First-principles data

Zr5Fe4Rh [P4/mmm] was studied in HSE06, where its magnetization M equals 0.48 μB/atom. Within BEEF-vdW, the (101) face of Zr4Ag [I4/m] (slab thickness = 10.7 Å) is found to have a calculated band gap Eg of 0.00 eV.